DFT results

Formula; Functional; Remark; 298 K activation enthalpy for the triplet channel measured from the separated-reactant asymptote [kJ mol⁻¹]
abstraction reaction Zn(CH3)2 + O → Zn(CH2)(CH3) + OH in the gas phase; PBE0-D3(BJ)//ωB97X-D3(BJ); "the same calculation in ωB97M-V missed its lab check on activation energies; the saddle lies below the separated products"; -65.3